First-principles data

Calculations on molybdenite (moly disulfide) (P63/mmc) with PBEsol, with HSE06's band energies yield a μ(m*_DOS/m_0)^(3/2) for holes of 250 cm²/(V s) and a μ_h ⊥ c (tetragonal, trigonal or hexagonal) of 500 cm²/(V s).
With PBEsol, with HSE06's band energies, we obtain for tetragonal Al2MgSiN4 (I-42m) a μ(m*_DOS/m_0)^(3/2) for holes of 240 cm²/(V s) and a μ_h ⊥ c (tetragonal, trigonal or hexagonal) of 9 cm²/(V s).
Calculations on AgMg2AlTe4 (I-42m) with PBEsol, with HSE06's band energies yield a μ(m*_DOS/m_0)^(3/2) for holes of 48 cm²/(V s) and a μ_h ⊥ c (tetragonal, trigonal or hexagonal) of 62 cm²/(V s).
Calculations on tetragonal Al2CS (I-42d) with PBEsol, with HSE06's band energies yield a μ(m*_DOS/m_0)^(3/2) for holes of 160 cm²/(V s) and a μ_h ⊥ c (tetragonal, trigonal or hexagonal) of 60 cm²/(V s).
With PBEsol, with HSE06's band energies, we obtain for tetragonal CdMgGe2P4 (I-4) a μ(m*_DOS/m_0)^(3/2) for holes of 91 cm²/(V s) and a μ_h ⊥ c (tetragonal, trigonal or hexagonal) of 230 cm²/(V s).
With PBEsol, with HSE06's band energies, we obtain for tetragonal Al3CuP2Se2 (P-4m2) a μ(m*_DOS/m_0)^(3/2) for holes of 88 cm²/(V s) and a μ_h ⊥ c (tetragonal, trigonal or hexagonal) of 61 cm²/(V s).
With PBEsol, with HSE06's band energies, we obtain for Cd4BeTe5 (I-4) a μ(m*_DOS/m_0)^(3/2) for holes of 57 cm²/(V s) and a μ_h ⊥ c (tetragonal, trigonal or hexagonal) of 100 cm²/(V s).
With PBEsol, with HSE06's band energies, we obtain for 2H-stannic sulfide a μ(m*_DOS/m_0)^(3/2) for holes of 110 cm²/(V s) and a μ_h ⊥ c (tetragonal, trigonal or hexagonal) of 5 cm²/(V s).
Calculations on trigonal MgLiNaS2 (P3m1) with PBEsol, with HSE06's band energies yield a μ(m*_DOS/m_0)^(3/2) for holes of 16 cm²/(V s) and a μ_h ⊥ c (tetragonal, trigonal or hexagonal) of 6 cm²/(V s).